Computed values

At the DFT (LDA) level, an antiparallel PtSe₂ homobilayer switching from AbC AcB to AbC BaC stacking by interlayer sliding (at -2% biaxial strain, sites lettered from the bottom, anions in capitals) (remark: the same calculation in r2SCAN+rVV10 missed its lab check) shows a shear domain-wall width w from the Frenkel-Kontorova (FK) model of 2.44 nm.
At the optB86b-vdW level, parallel-stacked bilayer H-MoTe₂ sliding from AbA BcB to AbA CaC (under a vertical pressure of 2 GPa, sites lettered from the bottom, anions in capitals) (remark: the same calculation in r2SCAN+rVV10 missed its lab check; sensitive to the choice of valence shells) shows a shear domain-wall width w from the Frenkel-Kontorova (FK) model of 2.41 nm.
At the rev-vdW-DF2 level, an R-type MoS₂ homobilayer switching from AbA BcB to AbA CaC stacking by interlayer sliding (at +1% biaxial strain, sites lettered from the bottom, anions in capitals) (remark: the same calculation in r2SCAN+rVV10 missed its lab check; sensitive to the choice of valence shells) shows a shear domain-wall width w from the Frenkel-Kontorova (FK) model of 3.69 nm.
At the r²SCAN+rVV10 level, an antiparallel ZrSe₂ homobilayer switching from AbC AcB to AbC BaC stacking by interlayer sliding (sites lettered from the bottom, anions in capitals) (remark: this method missed its lab check) shows a shear domain-wall width w from the Frenkel-Kontorova (FK) model of 4.58 nm.
According to rev-vdW-DF2, an R-type MoSe₂ homobilayer switching from AbA BcB to AbA CaC stacking by interlayer sliding (at +4% biaxial strain, sites lettered from the bottom, anions in capitals) (remark: the same calculation in r2SCAN+rVV10 missed its lab check; sensitive to the choice of valence shells) has a shear domain-wall width w from the Frenkel-Kontorova (FK) model of 3.14 nm.
According to rev-vdW-DF2, an antiparallel HfSe₂ homobilayer switching from AbC AcB to AbC BaC stacking by interlayer sliding (under a vertical pressure of 1 GPa, sites lettered from the bottom, anions in capitals) (remark: the same calculation in r2SCAN+rVV10 missed its lab check; sensitive to the choice of valence shells) has a shear domain-wall width w from the Frenkel-Kontorova (FK) model of 3.67 nm.
At the rev-vdW-DF2 level, an antiparallel HfS₂ homobilayer switching from AbC AcB to AbC BaC stacking by interlayer sliding (under a vertical pressure of 1 GPa, sites lettered from the bottom, anions in capitals) (remark: the same calculation in r2SCAN+rVV10 missed its lab check; sensitive to the choice of valence shells) shows a shear domain-wall width w from the Frenkel-Kontorova (FK) model of 3.94 nm.
According to DFT (LDA), a bilayer of MoSSe (Se-Mo-S from the bottom) on MoSSe (S-Mo-Se from the bottom) sliding from AbA BcB to AbA CaC stacking (sites lettered from the bottom, anions in capitals) (remark: the same calculation in r2SCAN+rVV10 missed its lab check) has a shear domain-wall width w from the Frenkel-Kontorova (FK) model of 3.74 nm.
At the r²SCAN+rVV10 level, a parallel InSe homobilayer undergoing a sliding-induced stacking transition from AbbA BccB to AbbA CaaC (under a vertical pressure of 2 GPa, sites lettered from the bottom, anions in capitals) (remark: this method missed its lab check) shows a shear domain-wall width w from the Frenkel-Kontorova (FK) model of 2.43 nm.
According to rev-vdW-DF2, a two-quintuple-layer α-In₂Se₃ slab (tetrahedral sides adjoining the van der Waals gap) during interlayer slip from AcBbA-BcCaB to AcBbA-CaAbC (at -2% biaxial strain, sites lettered from the bottom, anions in capitals) (remark: the same calculation in r2SCAN+rVV10 missed its lab check; a layer's own planes slip at some shifts, so it may keep its form only by symmetry; sensitive to the choice of valence shells) has a shear domain-wall width w from the Frenkel-Kontorova (FK) model of 3.63 nm.
According to DFT (LDA), an antiparallel SnSe₂ homobilayer switching from AbC AcB to AbC BaC stacking by interlayer sliding (under a vertical pressure of 2 GPa, sites lettered from the bottom, anions in capitals) (remark: the same calculation in r2SCAN+rVV10 missed its lab check) has a shear domain-wall width w from the Frenkel-Kontorova (FK) model of 2.03 nm.
According to DFT (LDA), an antiparallel bilayer of PtS2 sliding from AbC AcB to AbC BaC stacking (under a vertical pressure of 1 GPa, sites lettered from the bottom, anions in capitals) (remark: the same calculation in r2SCAN+rVV10 missed its lab check) has a shear domain-wall width w from the Frenkel-Kontorova (FK) model of 2.39 nm.
At the optB86b-vdW level, a parallel bilayer of WSi2N4 sliding from AbBcBbA BcCaCcB to AbBcBbA CaAbAaC stacking (sites lettered from the bottom, anions in capitals) (remark: the same calculation in r2SCAN+rVV10 missed its lab check; sensitive to the choice of valence shells) shows a shear domain-wall width w from the Frenkel-Kontorova (FK) model of 7.40 nm.
According to rev-vdW-DF2, an antiparallel SnS₂ homobilayer switching from AbC AcB to AbC BaC stacking by interlayer sliding (under a vertical pressure of 1 GPa, sites lettered from the bottom, anions in capitals) (remark: the same calculation in r2SCAN+rVV10 missed its lab check; sensitive to the choice of valence shells) has a shear domain-wall width w from the Frenkel-Kontorova (FK) model of 2.77 nm.
According to DFT (LDA), a bilayer of α-In2Se3-type Ga2Se3 (fourfold side up) on α-In2Se3-type Ga2Se3 (fourfold side down) sliding from AbBcA BaCcB to AbBcA CbAaC stacking (sites lettered from the bottom, anions in capitals) (remark: the same calculation in r2SCAN+rVV10 missed its lab check) has a shear domain-wall width w from the Frenkel-Kontorova (FK) model of 3.68 nm.
According to r²SCAN+rVV10, an R-type WS₂ homobilayer switching from AbA BcB to AbA CaC stacking by interlayer sliding (at -1% biaxial strain, sites lettered from the bottom, anions in capitals) (remark: this method missed its lab check) has a shear domain-wall width w from the Frenkel-Kontorova (FK) model of 4.70 nm.